{"compound": "Zr₁₀Cu₄Lu₅N₂₀", "space_group": "No. 12", "method": "DFT-r2SCAN", "remark": "the magnetic order is undecided", "net magnetization [μ_B/atom]": 0.02}